compound; functional; remark; adsorption energy from the free atom (negative if bound) [eV]
lone cobalt adatom on a pseudomorphic Cu monolayer film on Pt(111); GGA-PBEsol; "the same calculation in r2SCAN+rVV10 missed its lab check on metal adatoms; it's partly embedded in the top layer; the added element's arrangement is assumed"; -3.721
a single Sn adatom on bare wurtzite ZnO(10-10); HSE06+D3(BJ)//r2SCAN+rVV10; "the same calculation in r2SCAN+rVV10 missed its lab check on metal adatoms; the adatom is metastable, as it's lower once it enters or rearranges the surface"; -2.512
a single Ni adatom on Al(110); GGA-PBEsol; "the same calculation in r2SCAN+rVV10 missed its lab check on metal adatoms; the adatom is metastable, as it's lower once it enters or rearranges the surface"; -5.904
a single Co adatom on Ag(111) under 3% of biaxial tension; RPBE; the same calculation in r2SCAN+rVV10 missed its lab check on metal adatoms; -1.909
one Al adatom on the Co(0001) surface biaxially compressed by 1.5%; r2SCAN+rVV10; this method missed its lab check on metal adatoms; -3.893
Mo/Au(111) (single adatom, 1.5% biaxial tensile strain); r2SCAN+rVV10; this method missed its lab check on metal adatoms; -2.605
single Co adatom on Ru(0001) with 0.25 ML Ge substituted into the top layer; RPBE; "the same calculation in r2SCAN+rVV10 missed its lab check on metal adatoms; the added element's arrangement is assumed"; -3.163
a single Si adatom on Rh(100); r2SCAN+rVV10; "not checked against measurements; the program warned about an electronic state"; -7.021
single Co adatom on Ta(110) with 0.25 ML Au substituted into the top layer; r2SCAN+rVV10; "this method missed its lab check on metal adatoms; the added element's arrangement is assumed"; -4.393
a single Co adatom on Cu(111) with Bi in a quarter of its top layer; GGA-PBEsol; "the same calculation in r2SCAN+rVV10 missed its lab check on metal adatoms; the added element's arrangement is assumed"; -3.466
a single Na adatom on bare Si(100), with buckled dimers (p(2×2)); HSE06+D3(BJ)//r2SCAN+rVV10; "the same calculation in r2SCAN+rVV10 missed its lab check on metal adatoms; probably depends on the cell's size; D3's coefficients switch near this geometry"; -2.271
single iridium adatom supported on monolayer HfSe2 in the 1T phase; GGA-PBEsol; the same calculation in r2SCAN+rVV10 missed its lab check on metal adatoms; -6.280
single P_ad on clean NiSi(010) (standard Pnma setting, b shorter than a and c); r2SCAN+rVV10; "not checked against measurements; probably depends on the cell's size; the thin slab distorts; the surface is metastable, as it has a lower form"; -4.892
one adsorbed Pd atom on an Ni(100) substrate; r2SCAN+rVV10; this method missed its lab check on metal adatoms; -4.307
a single Fe adatom on bare β-Si3N4(0001); r2SCAN+rVV10; "this method missed its lab check on metal adatoms; the surface is metastable, as it has a lower form"; -4.831
a single V adatom on monolayer 1T-ZrS2; GGA-PBEsol; the same calculation in r2SCAN+rVV10 missed its lab check on metal adatoms; -4.927
single Sn atom adsorbed on monolayer MoTe2; rev-vdW-DF2; "the same calculation in r2SCAN+rVV10 missed its lab check on metal adatoms; functionals disagree on its spin"; -1.176
Y adatom on bare RuAl(110); rev-vdW-DF2; the same calculation in r2SCAN+rVV10 missed its lab check on metal adatoms; -5.687
Co adatom on monolayer WS2, biaxial tensile strain ε = 1.5%, single-adatom limit; r2SCAN+rVV10; this method missed its lab check on metal adatoms; -2.200
one adsorbed B atom on an W(110) substrate; r2SCAN+rVV10; not checked against measurements; -6.626
a single B adatom on Pd(100); r2SCAN+rVV10; "not checked against measurements; the slab's magnetism may be an artefact"; -7.902
single V adatom on the adsorbate-free Ti-terminated TiN(111) face; RPBE; "the same calculation in r2SCAN+rVV10 missed its lab check on metal adatoms; the program warned about an electronic state; the slab's magnetism may be an artefact"; -3.980
silver adatom on vanadium (110); r2SCAN+rVV10; "this method missed its lab check on metal adatoms; the slab's magnetism may be an artefact"; -3.258
single Ti adatom on monolayer h-BN under 1.5% of biaxial tension; HSE06+D3(BJ)//r2SCAN+rVV10; the same calculation in r2SCAN+rVV10 missed its lab check on metal adatoms; -0.735